Simulation summary

Crystal, System, Functional, Remark, Result
isolated Be⁰–Ta⁰ atom pair, "lowest state found, E(AB) − E(A) − E(B)", scalar-relativistic ωB97M-V, "not checked against measurements; lacks spin-orbit coupling, which matters here", interaction energy (1.3 Å apart) 10.17 eV; interaction energy (1.4 Å apart) 6.856 eV; interaction energy (1.5 Å apart) 4.652 eV; interaction energy (1.6 Å apart) 3.178 eV; interaction energy (1.8 Å apart) 1.340 eV; interaction energy (2 Å apart) 0.031 eV
isolated Fe⁰–Zr⁰ atom pair, "lowest state found, E(AB) − E(A) − E(B)", scalar-relativistic r2SCAN, not checked against measurements; r2SCAN's free Zr atom has a configuration that isn't the lowest in CCSD(T), interaction energy (1.5 Å apart) 1.367 eV; interaction energy (1.6 Å apart) -1.180 eV; interaction energy (1.8 Å apart) -2.744 eV